crystal, case, method, remark, result
amorphous SiO2 bearing 4.1 fluorine atoms per square nanometer, "Cl atom (bonded to Al; one of 3 alike) of intact adsorbed AlCl3, 0.69 nm⁻² coverage", PBEsol ΔSCF on r2SCAN+rVV10 geometries, "its lab check passed, but had no case like this; one small patch, and a learned potential made the glass; the surface is metastable, as it has a lower form", "Cl 2p3/2 BE (vs. E_vac of the adsorbate-free surface, one-point calibration to experiment) 204.75 eV"
clean MgO(100), "Cl atom (bonded to Si, and to Mg of the surface; Cl-Si 2.11 Å, Cl-surface Mg 2.75 Å) of intact adsorbed SiHCl3, 0.71 nm⁻² coverage", PBEsol ΔSCF on r2SCAN+rVV10 geometries, "its lab check passed, but had no case like this; a bond of the surface opens", "Cl 2p3/2 BE (vs. E_vac of the adsorbate-free surface, one-point calibration to experiment) 204.20 eV"
clean W(110), "Cl atom (bonded to 3 W of the surface) of the adsorbed product of the step AlCl3 → AlCl2* + Cl*, 0.88 nm⁻² coverage", RPBE ΔSCF on r2SCAN+rVV10 geometries, "its lab check passed, but had no case like this; the product may have lower forms", "Cl 2p3/2 binding energy (referenced to the Fermi level, calibrated to one measured line) 199.63 eV"
bare bixbyite In2O3(111), "Cl atom (bonded to 2 In of the surface) of reacted TaCl5 (split into Cl4Ta (on In and O) and Cl (on In)), coverage 0.56 per nm²", PBEsol ΔSCF on r2SCAN+rVV10 geometries, "its lab check passed, but had no case like this; other products may be lower", "Cl 2p3/2 BE (vs. E_vac of the adsorbate-free surface, one-point calibration to experiment) 203.44 eV"
"Ge(100)(2×1) with 0.5 ML OH and 0.5 ML H paired on each dimer, with OH confined to one side of the row", "Cl atom (no bond to the surface; accepting an H bond from O) of reacted Cl2 (split into Cl (on Ge) and Cl (with no bond to the surface)), 0.78 nm⁻² coverage", r2SCAN ΔSCF on r2SCAN+rVV10 geometries, other products may be lower, "Cl 2p3/2 BE (vs. E_vac of the adsorbate-free surface, one-point calibration to experiment) 201.79 eV"
hydroxylated (-111) face of monoclinic-phase ZrO2 bearing 4.5 bridging OH groups per square nanometer, "Cl atom (in Cl2Hf; bonded to Hf) of the adsorbed product of the step O-H* + O-HfCl3* → (O)2HfCl2* + HCl (earlier: HfCl4 binds at O-H and loses Cl as HCl), 0.75 nm⁻² coverage", r2SCAN ΔSCF on r2SCAN+rVV10 geometries, "its lab check passed, but had no case like this; the product may have lower forms", "Cl 2p3/2 BE (vs. E_vac of the adsorbate-free surface, one-point calibration to experiment) 202.76 eV"